First-principles data

tetragonal La₃RhZn₂ (P4/mmm) | HISS+SOC | electronic DOS in a window of about ±0.4 eV centered on the Fermi energy 0.665 states/eV per atom
orthorhombic BaMnN₃ (Cmcm) | DFT-LDA | calculated E_gap 0.00 eV
Zr2TaC3 (P-3m1) | HSE06 hybrid DFT | E_f -0.96 eV/atom
cubic Sr₃CaCl₈ (Pm3̄m) | evGW@r2SCAN | calculated E_gap 8.17 eV
hexagonal FeIn (P6/mmm) | AM05 | magnetization M 0.93 μB/atom
tetragonal NaLi₃Se₂ (P4̄m2) | PBEsol+D3 | G_VRH 19.87 GPa | Young's modulus (Voigt–Reuss–Hill average) 50.26 GPa | elastic constant C11 65.38 GPa | elastic constant C12 20.65 GPa | elastic constant C13 20.63 GPa
cubic BaMg₄La (F4̄3m) | HSE06 hybrid DFT | K0 29 GPa
cubic RuPt₇ (Fm3̄m) | r2SCAN meta-GGA | unit-cell edge length a 7.841 Å | density 20.20 g/cm3 | mean NN distance 2.772 Å
tetragonal CuTlGeS₄ (I4̄) | TASK (remark: doubtful) | electron effective mass 0.26 mₑ
orthorhombic Bi₂S₂BrI (Pmm2) | rev-vdW-DF2 | electron effective mass 0.19 mₑ
orthorhombic CdGePAs (I2₁2₁2₁) | r2SCAN meta-GGA | average volume per atom 23.8 Å^3/atom
LaAg2GeSi (I4mm) | HSE06 hybrid DFT | electronic DOS in a window of about ±0.2 eV centered on the Fermi energy 0.200 states/eV per atom
tetragonal Y₂ZnIn (P4/mmm), -2.4% uniaxial deformation along [001] | WC | electronic DOS in a window of about ±0.2 eV centered on the Fermi energy 0.737 states/eV per atom | ⟨vF⟩ 3.060 10⁵ m/s
hexagonal Ta₂VN₃ (P6̄2c) | DFT (PBEsol) | elastic constant C33 682.7 GPa | elastic constant C44 189.4 GPa | VRH Poisson's ratio 0.256 | aggregate compressional wave velocity VP 6.835 km s⁻¹ | polycrystalline transverse sound velocity 3.914 km s⁻¹ | elastic Debye temperature θD 590.7 K
monoclinic Y₆CN₂O₃ (C2/m) | SevenNet-0 (machine-learned potential) | polycrystalline transverse sound velocity 3.509 km s⁻¹ | elastic Debye temperature θD 475.9 K
orthorhombic BaPtAu₄ (Cmmm) | r2SCAN+D3(BJ)-ATM | E_f -0.54 eV/atom